Calculated properties

DD-PBE0 on HSE06 geometries predicts that Al on La's site next to a vacancy of O in hexagonal La2O3 (P-3m1) (charge -2, spin 1, on the O site with 4 La at a mean 2.39 Å, about C1 symmetry, nucleus: La with 7 O at 2.31 to 2.75 Å, 8.73 Å from the atom with the most spin) (remark: hardly checked against measurements for such a metal; the ground state is unsure; probably depends on the cell's size; the orbital term is left out, and may be large; the isotropic part lacks core polarization) has an isotropic ¹³⁹La hyperfine coupling a of 13.3 MHz and an axial ¹³⁹La hyperfine coupling b (A∥ = a + 2b) of -0.25 MHz.